| compound | space group | case | method | remark | result | measured |
|---|---|---|---|---|---|---|
| orthorhombic Ca1 Ge1 Pd1 Zn2(100) surface | Imm2, No. 44 | 6.2 Å film | r2SCAN | doubtful: the cell's symmetry or starting geometry may have kept it from a lower structure | work function Φ 3.9 eV | - |
| rhombohedral Hf1 Se6 Sn1 Ta1 | R3, No. 146 | - | rev-vdW-DF2 | - | calculated energy band gap 0.0 eV | - |
| cubic Laves phase LaRh2 | - | Ni_Rh center, 1 in 16 | r2SCAN | doubtful: the average over energy may be far from the value at the Fermi level itself, and can even change the other way | DOS within ~0.4 eV of E_F 0.578 states/eV per atom | - |
| tetragonal Pt9 Sb1 Y2 | P4/mmm, No. 123 | Ti_Y center, 1 in 4 | TM | - | DOS within ~0.4 eV of E_F 0.467 states/eV per atom | - |
| Co4ZnGa3 | R-3m | (11-20) surface, 6.0 Å film | PBEsol | doubtful | net spin moment 0.2 μB/atom | - |
| Pb5S2SeTe2 | C2 | Bi substituting for S (site 1 of 2), 1 in 6 | r2SCAN | - | lattice parameter a 7.701 angstrom; lattice constant b 22.20 angstrom; c-axis lattice parameter 4.409 angstrom; average distance from the impurity site to the 6 nearest atoms 3.170 angstrom; change in average atomic volume 1.450 % | - |
| tetragonal Al1 Au2 Ca1 Ga1 | P4/nmm, No. 129 | V_Al^{0} center, 30-atom cell, from the pure elements | r2SCAN+D3(BJ) | - | formation energy E_f 1.9 eV | - |
| HfO2 | C2/m | (001) surface, 8.1 Å film | PBEsol | - | electron affinity 3.8 eV | HfO2 (phase not stated): electron affinity = 2.5 eV |
| orthorhombic Na2 O6 Si2 Zn1 | Fdd2, No. 43 | - | PBEsol | - | calculated largest gap near E_F 3.926 eV; calculated HOMO-LUMO energy gap ΔE_HL 3.926 eV | - |
| tetragonal Pd2 Si2 Sr1(100) surface | I4/mmm, No. 139 | 10.7 Å film | HSEsol | - | work function Φ 3.8 eV | - |
| rhombohedral La2 Sc3(11-20) surface | R-3m, No. 166 | 5.1 Å film | r2SCAN+SOC | - | work function Φ 2.9 eV | - |
| orthorhombic Au2 Ca2 Cu1(100) surface | Immm, No. 71 | 6.3 Å film | r2SCAN | - | surface energy σ 1.0 J/m^2 | - |